Computed values

[HSE06-D3(BJ)//r2SCAN+rVV10 with a CCSD(T) cluster correction] α-cristobalite SiO2(101) with 4.9 single silanols per nm², reaction O-AlMe2* + tBuOH → O-AlMe(OtBu)* + CH4 (co-reactant's ligand exchange; following O-H* + AlMe3 → O-AlMe2* + CH4; the grafted Al is bonded to one O and one OH of the surface), 1.63 nm² cell (remark: not checked against measurements): adsorption energy before reaction (negative if bound) = -1.10 eV, reaction energy (from the separated reactants to the separated products) = -1.18 eV, reaction energy (from the separated reactants to the adsorbed products, before desorption) = -1.45 eV, desorption energy of the gaseous product = 0.27 eV